Simulation summary

Crystal  Symmetry  Case  Theory  Remark  Result
indium gallium zinc oxide  #160  Au at the Ga position, ordered model, neutral, 1e20 defects/cm³  PBEsol (partly with r2SCAN force constants) + T-matrix and Boltzmann transport  the same calculation in r2SCAN missed its lab check; the real, disordered material conducts heat much less well  average phonon-defect scattering rate at 0.5 THz 0.049 ns⁻¹; average phonon-defect scattering rate at 1 THz 1.8 ns⁻¹; average phonon-defect scattering rate at 1.5 THz 59 ns⁻¹; average phonon-defect scattering rate at 2 THz 37 ns⁻¹; average phonon-defect scattering rate at 3 THz 63 ns⁻¹; average phonon-defect scattering rate at 4 THz 60 ns⁻¹
AlEt3 adsorbed on α-cristobalite SiO2(101) with 4.9 single silanols per nm²  -  coverage 0.61 per nm², intact  ωB97M-V//r2SCAN+rVV10  the same calculation in r2SCAN+rVV10 missed its lab check; counts from the monomer, though the vapour can be largely dimers  E_ad (negative values indicate attraction to the surface) -1.34 eV